First-principles data

When an O atom (bonded to 1 In and 2 Ga at 1.86 to 2.11 Å) (the higher in coupling of 2 such) in amorphous InGaO_x (In/Ga = 1/5) (quenched sample no. 4, free of defects) is calculated with LAK on r²SCAN geometries (remark: such values missed their lab check; a learned potential made the glass), the ¹⁷O NMR quadrupolar coupling parameter C_Q is 4.46 MHz. We ran LAK on r²SCAN geometries on an O atom (bonded to 4 In; 3.61 Å from the defect) at interstitial H (charge -1; as a hydroxyl; nearest metals Ga at 2.5 Å, In at 2.7 Å, In at 2.9 Å, In at 2.9 Å and In at 2.9 Å) in amorphous In-Ga-Zn oxide (In:Ga:Zn = 10:1:1) (remark: such values missed their lab check; a learned potential made the glass; metals trap two of the electrons, and in HSE06 such forms are almost never as stable as charge +1) and found that its ¹⁷O NMR quadrupolar coupling parameter C_Q is -2.37 MHz. When an O atom (bonded to 1 In and 2 Ga at 1.87 to 2.12 Å) in amorphous InGaO_x (In/Ga = 1/2) (quenched sample no. 8, free of defects) is calculated with LAK on r²SCAN geometries (remark: such values missed their lab check; a learned potential made the glass), the ¹⁷O NMR quadrupolar coupling parameter C_Q is 4.91 MHz. When an O atom (bonded to 1 Ga and 3 Zn at 1.88 to 2.14 Å) in amorphous GaZnO_x (Ga/Zn = 1/1) (quenched sample no. 7, free of defects) is calculated with LAK on r²SCAN geometries (remark: such values missed their lab check; a learned potential made the glass; the sign means little, as η is near 1), the ¹⁷O NMR quadrupolar coupling parameter C_Q is -1.64 MHz.